Calculations on a Zn atom (bonded to 5 O; 3.64 Å from the defect) at interstitial H (charge -1; as a hydroxyl; nearest metals Zn at 2.4 Å, Zn at 2.5 Å, Ga at 2.5 Å, Ga at 2.5 Å and In at 2.8 Å) in amorphous InGaZnO4 with r²SCAN (remark: such values missed their lab check; a learned potential made the glass; metals trap two of the electrons, and in HSE06 such forms are almost never as stable as charge +1) yield a C_Q(⁶⁷Zn) of 31.2 MHz and an electric-field-gradient (EFG) asymmetry η of 0.66.